Simulation summary

[DD-RSH-CAM] ScZnAlO4 in R3m, +2.4% uniaxial strain along [0001]: calculated minimum direct band gap = 6.465 eV
[DFT-r2SCAN] PbSi5 in C2/m, no. 12: lowest optical phonon frequency at Γ (imaginary shown as negative) = 41.80 cm-1
[PBEsol+D3(BJ)-ATM] Al2Se5 in I4/m: static ε_r = 20
[SOGGA] CoNi2CuAl4 in Pmmm, no. 47: mean atomic volume = 12 A^3/atom
[DFT-PBEsol] CsNdS2 in P63/mmc, no. 194, under biaxial strain of -1.5% in the (0001) plane: total magnetic moment per atom = 0.8 μB per atom
[revTPSS] ordered In0.2Ga0.2Al0.6N in Imm2, no. 44 (remark: doubtful): hole effective mass (harmonic mean over directions) = 0.547 m_e
[DFT-PBEsol] VWAuPt in Pmmm, no. 47, at the lattice parameters of VWRhPt (remark: doubtful: a reported test of magnetic order or of stability may not show what is said of it): total EPC strength λ = 0.783, electron mean free path λ (300 K) = 3.555 nm
[DFT (LDA)] InAl3N3Sb in Pm: electronic DOS in a window of about ±0.2 eV centered on the Fermi energy = 0.176 states/eV per atom